Calculated properties

RPBE run on NdCo2B2 (I4/mmm), (001) surface (remark: on (001), C next to B, Co and Nd, O to B and Nd) finished: DFT-RPBE CO dissociation barrier starting from the gas-phase molecule = 0.23 eV, activation barrier E_a for CO(ads) dissociation calculated with the RPBE functional = 1.61 eV, RPBE energy of the CO dissociation transition state relative to the gas-phase molecule and clean surface = 0.23 eV, RPBE dissociative adsorption energy of CO (adjacent fragments) = -2.05 eV
RPBE run on MnP-type molybdenum monoarsenide, (1 0 1)-oriented surface (remark: on (101), nearest to Mo) finished: DFT-RPBE CO dissociation barrier starting from the gas-phase molecule = 1.82 eV, activation barrier E_a for CO(ads) dissociation calculated with the RPBE functional = 3.20 eV, RPBE energy of the CO dissociation transition state relative to the gas-phase molecule and clean surface = 1.82 eV, RPBE dissociative adsorption energy of CO (adjacent fragments) = -0.87 eV
RPBE run on CaBe2Ge2-type As2LaNi2, (1 1 2)-oriented surface (remark: on (112), next to La and Ni) finished: DFT-RPBE CO dissociation barrier starting from the gas-phase molecule = 1.45 eV, activation barrier E_a for CO(ads) dissociation calculated with the RPBE functional = 2.80 eV, RPBE energy of the CO dissociation transition state relative to the gas-phase molecule and clean surface = 1.45 eV
RPBE run on AlCHf2 MAX phase, (0001)-oriented surface (remark: on the Hf side of (0001), nearest to Hf) finished: DFT-RPBE CO dissociation barrier starting from the gas-phase molecule = 0.00 eV
RPBE run on Hf3N4Sc2 (P-3m1, trigonal), (10-13)-oriented surface (remark: on (10−13)) finished: DFT-RPBE CO dissociation barrier starting from the gas-phase molecule = 0.00 eV
RPBE run on Hf4InN3 (P6_3/mmc, hexagonal), (0001)-oriented surface (remark: on the Hf side of (0001), with the saddle 1.40 eV below the gas) finished: DFT-RPBE CO dissociation barrier starting from the gas-phase molecule = 0.00 eV
RPBE run on FeB-type titanium monosilicide (Pnma, orthorhombic), (2 1 0)-oriented surface (remark: on (210), next to Si and Ti) finished: DFT-RPBE CO dissociation barrier starting from the gas-phase molecule = 0.94 eV, activation barrier E_a for CO(ads) dissociation calculated with the RPBE functional = 1.89 eV, RPBE energy of the CO dissociation transition state relative to the gas-phase molecule and clean surface = 0.94 eV, RPBE dissociative adsorption energy of CO (adjacent fragments) = -0.84 eV
RPBE run on AsHf2Zr (Cmcm, orthorhombic), (1 3 0)-oriented surface (remark: on (130), with the saddle 3.09 eV below the gas) finished: DFT-RPBE CO dissociation barrier starting from the gas-phase molecule = 0.00 eV
RPBE run on Hf2N4Zr3 (C2/m, monoclinic), (0 1 0)-oriented surface (remark: on (010), with the saddle 2.63 eV below the gas) finished: DFT-RPBE CO dissociation barrier starting from the gas-phase molecule = 0.00 eV